monoclinic HfTiSe2Te2 (#6) by HSE06+D3(BJ) → atomic volume 24.2 Å³ per atom
rhombohedral BSe (boron monoselenide) (#166), +1.6% (0001) biaxial strain by r2SCAN+D3(BJ) → E_strain 7.262 meV atom⁻¹, direction-averaged in-plane stress σip (positive for tension) 4.382 GPa
cubic Mg3HgS4 (#215) by PBEsol → atomic volume 23.2 Å³ per atom
LaYCu2Ge2 (P-3m1) by r²SCAN → volumetric mass density 6.753 g/cc, ⟨dNN⟩ 2.675 angstrom, a 4.244 angstrom, c 7.883 angstrom, mean distance between the germanium site and the 3 closest atoms 2.452 angstrom
cubic Ca2ScRuO6 (#225) by HSEsol (remark: not the ground state; without LO-TO splitting) → highest Γ-point phonon frequency 916 cm^-1
TaFeIr2 (I-4m2) by PBEsol (remark: not the ground state) → min. optical phonon freq. at Γ (imag. as negative) 121.8 cm^-1
tetragonal ZrAlSe (#129) by HSE06 → near-Fermi-level density of states (DOS, window half-width ≈ 0.2 eV) 0.279 states/eV per atom
VCuAl2 (P4/mmm) by PBEsol → ρ × λ (directional average) 15.75 10⁻¹⁶ Ω m², basal-plane ρλ 17.40 10⁻¹⁶ Ω m², bulk resistivity × MFP, c direction 13.25 10⁻¹⁶ Ω m², Poisson's ratio (Hill) 0.241, speed of sound (longitudinal, polycrystalline) 7.101 km/s, transverse sound velocity vt of the polycrystalline aggregate 4.146 km/s
Sc2Ti2SiGe (Imma) by r2SCAN+SOC → atomic volume 18.3 Å³ per atom
trigonal V6CN2 (#162), cell parameters taken from Ta6CN2 by PBEsol → near-Fermi-level density of states (DOS, window half-width ≈ 0.2 eV) 0.772 states/eV per atom
orthorhombic Zr2Si3 (#43) by rSCAN → near-Fermi-level density of states (DOS, window half-width ≈ 0.2 eV) 0.491 states/eV per atom
tetragonal La5AgS8 (#82) by vdW-DF-cx (remark: doubtful: it includes the strain energy of another functional's geometry) → heat of formation -2.12 eV atom⁻¹